[r2SCAN+rVV10] S/Ta(100) (single adatom): d_min(adatom–Ta) at the lowest-energy adsorption site = 2.56 Å, adatom height at the lowest-energy site, relative to the outermost atom of the clean surface = 1.13 Å, atoms-in-molecules (AIM) charge at the lowest-energy site = -1.30 e, magnitude of the adatom's Hirshfeld magnetic moment (spin only) at the lowest-energy site = 0.00 μ_B